First-principles data

According to r2SCAN, tetragonal BaCaO₆PbW (space group I4̄) (remark: doubtful: the cell and its end members may not have kept one structure) has a Ba₂CaWO₆–Pb₂CaWO₆ mixing energy (I4/m endmembers as reference) of 2.312 meV per atom.

At the SevenNet-0 (machine-learned potential) level, monoclinic tantalum diantimonide (TaSb₂) (space group C2/m) shows an enthalpy of formation of -0.15 eV per atom.

According to r2SCAN, a (0001) film of Co (about 8 Å thick, with Pd for the outermost Co) has a calculated band-gap energy of 0.00 eV.

At the PBEsol level, rhombohedral Cd₂SeTe (space group R3m) shows a lattice parameter a of 4.453 angstrom, a unit cell dimension c of 21.82 angstrom, a density of 5.737 g/cm^3, an avg. NN distance rNN of 2.681 angstrom and a shortest nearest-neighbor distance of 2.632 angstrom.

According to MACE-MPA-0 (machine-learned potential), tetragonal HfZnZr (space group I4mm) has an enthalpy of formation of -0.19 eV per atom.

According to PBEsol, the hexagonal C₂HfSi(101̄0) surface (space group P6₃mc) (14.6 Å thick layer) (remark: doubtful: it includes the strain energy of another functional's geometry) has a surface energy of 1.51 J/m2.

According to HSE03, orthorhombic CsO₂Rb (space group Imm2) has a calculated band-gap energy of 3.01 eV.

At the PBE level, monoclinic zirconium titanate (ZrTiO₄) (space group P2₁) shows an average volume per atom of 10.9 Å^3/atom.

According to PBE, the tetragonal As₂CaCo₂(101) surface (space group I4/mmm) (7.5 Å thick layer) has an electronic density of states near the Fermi level (within about 0.2 eV) of 0.624 states/eV per atom and a max. atomic spin moment ms of 0.000 μ_B.

According to PBEsol, the corundum-type indium oxide(0001) surface (space group R3̄c) (7.3 Å thick layer) has a surface energy of 1.14 J/m2.

At the PBE level, hexagonal GaIn₂O₆Sc (space group P6̄m2) shows an average volume per atom of 12.6 Å^3/atom.

At the PBEsol level, the trigonal AlGa₂N₃(112̄0) surface (space group P3m1) (9.5 Å thick layer) shows an ionization potential of 5.77 eV.